Calculated properties

## gas-phase electron-impact dissociative ionization NbF5(CO) + e⁻ → CO⁺ + NbF5 + 2e⁻
B2GP-PLYP-D3(BJ)//ωB97X-D3(BJ) results
remark: not checked against measurements
thermochemical onset at 0 K: 14.39 eV

## the gas-phase dissociative electron attachment e⁻ + RhFCl2 → RhFCl + Cl⁻
r2SCAN-D4//ωB97X-D3(BJ) results
remark: not checked against measurements
thermochemical onset at 0 K: -0.98 eV

## gas-phase DEA pathway from TiF3(NH2) to the fragment anion NH2⁻ and its neutral counterpart TiF3
B2GP-PLYP-D3(BJ)//ωB97X-D3(BJ) results
remark: not checked against measurements
thermochemical onset at 0 K: 2.91 eV

## the gas-phase dissociative ionization e⁻ + LaCl2(SH) → LaCl2⁺ + SH + 2 e⁻
ωB97M-V//ωB97X-D3(BJ) results
remark: not checked against measurements
thermochemical onset at 0 K: 9.91 eV